When an isolated system of one neutral potassium atom and one neutral mercury atom (lowest electronic state found, relative to the separate atoms) is calculated with scalar-relativistic MP2 (remark: not checked against measurements), the interatomic potential energy U(r) at r = 1 Å is 169.4 eV, the interatomic potential energy U(r) at r = 1.1 Å is 112.4 eV, the interatomic potential energy U(r) at r = 1.2 Å is 76.04 eV, the interatomic potential energy U(r) at r = 1.3 Å is 52.17 eV, the interatomic potential energy U(r) at r = 1.4 Å is 36.29 eV and the interatomic potential energy U(r) at r = 1.5 Å is 25.63 eV.